First-principles data

We ran r²SCAN on dissolved Fe in hexagonal Mo1 P1 [P-6m2] (rich limits set by the pure elements or spontaneous vacancies, ignoring other compounds) (remark: this method missed its lab check; this route is in doubt) and found that its equilibrium E$_{a}$ for P-vacancy-assisted diffusion from the ground-state site, Mo-rich is 3.98 eV and its equilibrium activation energy for diffusion by the P vacancy mechanism, relative to its most stable site (P-rich limit) is 8.22 eV.